DFT results

According to DFT (r2SCAN), orthorhombic Sc2GaTe (space group Cmcm) has a principal component of the electric field gradient at the gallium site of 3.14 ×10²¹ V/m², a gallium electric field gradient (EFG) asymmetry parameter of 0.69, a magnitude of C_Q(Ga) of 13.0 MHz, a highest ν_NQR(Ga) of 6.98 MHz, a principal component of the electric field gradient at the tellurium site of 1.73 ×10²¹ V/m² and a tellurium electric field gradient (EFG) asymmetry parameter of 0.86. According to DFT (r2SCAN), tetragonal ZrTiSi2Se2 (space group P4mm) has a heat of formation of -1.1 eV per atom. At the DFT (r2SCAN) level, cubic NbVFe4 (space group F-43m) shows an interband imaginary permittivity ε″ at 3 eV of 18 and an interband imaginary permittivity ε″ at 5 eV of 8.7. According to DFT (r2SCAN), tetragonal ZrRhPtZn (space group I-4m2) has an interband imaginary permittivity ε″ at 0.5 eV of 17, an interband imaginary permittivity ε″ at 0.75 eV of 19, an interband imaginary permittivity ε″ at 1 eV of 25, an interband imaginary permittivity ε″ at 1.25 eV of 20, an interband imaginary permittivity ε″ at 1.5 eV of 19 and an interband imaginary permittivity ε″ at 2 eV of 24.